Calculated properties

Compound  Space group  Functional  Density ρ [g/cm³]  Energy above the convex hull of competing phases [meV atom⁻¹]  E_coh [eV atom⁻¹]  Density of states at the Fermi energy [per eV per atom]
tetragonal Fe3Ir2  I4/mmm  r²SCAN  13.96  30  5.80  0.35
rocksalt ScBi  -  r²SCAN  7.77  9  3.99  0.15